Q: What does HSE06@PBE give for a (101̄0)-oriented surface of C2 Hf1 Si1 [P6₃mc] (8.8 Å thick film)?
A: The computed smallest direct gap is 1.492 eV.

Q: What does PET-OMAD-S (machine-learned potential) give for Nb3InN4 [Pm-3m]?
A: The shear modulus (Hill average) is 83.27 GPa, the Young's modulus (Hill average) is 223.6 GPa and the highest zone-centre vibration of the computed cell is 514.1 cm⁻¹.

Task: estimate the r²SCAN result for a neutral Ta vacancy (site 2 of 2) in HfTa4C5 [Immm] (30-atom cell, from the pure elements) (remark: doubtful: it includes the strain energy of another functional's geometry).
Answer: formation energy 4.56 eV

Q: What does LDA give for Al1 As2 B3 P2 [R3m]?
A: The elastic constant C33 is 321.1 GPa, the elastic constant C44 is 77.76 GPa, the Poisson's ratio (Hill average) is 0.200, the Vickers hardness (empirical estimate) is 14.52 GPa, the longitudinal speed of sound in a polycrystal is 8.090 km/s and the transverse speed of sound in a polycrystal is 4.953 km/s.

Q: What does PBE+D3 give for Al4 N3 P1 [P3m1]?
A: The density of states within about 0.4 eV of the Fermi level is 0.070 states/eV per atom.

Task: estimate the WC result for Ge1 Se1 Sn1 Te1 [R3m].
Answer: computed widest gap near the Fermi level 0.374 eV and computed gap between filled and empty levels 0.374 eV

Task: estimate the GGA-PBEsol result for O2 Ru1 [P4₂/mnm].
Answer: lattice constant a 4.468 Å and lattice constant c 3.093 Å
In experiments on it, a = 4.51, c = 3.11 Å (tetragonal).

Task: estimate the GGA-PBEsol result for a (001)-oriented surface of B20 NiSi (6.7 Å thick film).
Answer: mean distance to the nearest neighbour 2.300 Å, distance between the film's outermost nuclei 5.304 Å and shortest distance between two atoms 2.268 Å

Task: estimate the PET-OMAD-S (machine-learned potential) result for Hf1 N2 Zr1 [P6̄m2] (remark: without LO-TO splitting).
Answer: highest zone-center phonon frequency 636 cm-1

Task: estimate the GGA-PBE result for a neutral Ti-on-Be antisite in BeTiB [P-6m2] (24-atom cell).
Answer: density of states within about 0.4 eV of the Fermi level 0.357 states/eV per atom

Q: What does GGA-PBEsol give for a thin (001)-oriented layer of As2 Pd1 (approx. thickness 9 Å, Sb instead of the outermost As)?
A: The density of states within about 0.2 eV of the Fermi level is 0.391 states/eV per atom.

Task: estimate the r2SCAN+D4 result for a neutral Sb vacancy in tetradymite-type Sb2SeTe2 [R-3m] (35-atom cell, from the pure elements) (remark: doubtful: it includes the strain energy of another functional's geometry).
Answer: formation energy 1.60 eV

Task: estimate the r²SCAN result for C15 CaAl₂ [Fd3̄m].
Answer: density of states within about 0.4 eV of the Fermi level 0.474 states/eV per atom

Task: estimate the PBE+D3(BJ) result for a sheet of HfTiS4 [P2/m] (1 layer).
Answer: cleavage energy 0.45 J/m2

Q: What does GGA-PBEsol give for a (112̄0)-oriented surface of Au1 In1 Pd1 Sn1 [P3m1] (4.2 Å thick film)?
A: The work function is 4.34 eV.

Task: estimate the GGA-PBEsol result for the (010) surface of K3Na2Cl5 [Immm] (9.1 Å film).
Answer: surface energy 0.12 J/m2